Calculations on Cu3Mg2VO6 (C2/m) with HSE06 yield a theoretical band gap of 1.04 eV.

Calculations on Ca39 O40 Ru1 (P4/m, #83) with HSE06 yield a theoretical band gap of 3.71 eV.

With r²SCAN, we obtain for N1 Ta1 Ti1 (P21/m, #11) a theoretical band gap of 0.00 eV.

Calculations on Li31 N31 Zr16 (Cm, #8) with HSE06 yield a theoretical band gap of 1.30 eV.